Simulation summary

formula; symmetry; system; method; remark; result
orthorhombic Ti2TaAlIr4Pt8; Fmm2; -; r²SCAN; -; volume 15 Å³ per atom
Sn8Bi2AsP3; Pm; -; GGA-PBEsol; -; formation energy per atom 0.0 eV atom⁻¹
CrPt5As; P4/mmm; -; OFR2; -; net magnetic moment μ 0.5 μ_B/atom
trigonal Ga3PAsSb; P3m1; uniaxial [0001] strain of -2%; GGA-PBEsol; -; volume 23 Å³ per atom
monoclinic YCuSnS3; P2_1/m; -1.5% (001) biaxial strain; HSE; -; volume 22 Å³ per atom
hexagonal TaTiSi; P-62m; -; PET-OMat-S (machine-learned potential); -; lowest zone-center optical phonon frequency (negative if imaginary) 116.8 cm-1
monoclinic YAgAl; C2/m; -; PET-OMat-S (machine-learned potential); -; lowest zone-center optical phonon frequency (negative if imaginary) 74.36 cm-1
SrAg3Al2; P6/mmm; +1.5% uniaxial strain along [0001]; r²SCAN; -; "lattice parameter along the a axis 5.762 Å; c 4.330 Å; calculated density 6.204 g/cm³; mean nearest-neighbour (NN) spacing 2.830 Å; shortest Ag–neighbor distance in the first coordination shell 2.730 Å; longest Ag bond length in the first coordination shell 2.881 Å"
monoclinic ScAg3As2O8; C2/m; +1.6% (100) biaxial strain; r²SCAN; doubtful; hole eff. mass (directional harmonic avg.) 3.640 m_0
cubic Yb3InC; Pm-3m; -; r2SCAN+rVV10; -; volume 24 Å³ per atom
trigonal Sc2CuGeO5; P3m1; -; BEEF-vdW; doubtful: it includes the strain energy of another functional's geometry; formation energy per atom -2.1 eV atom⁻¹
LaCrCl2F4; I4/mmm; -1% biaxial strain in the (001) plane; HSE12s; -; net magnetic moment μ 0.4 μ_B/atom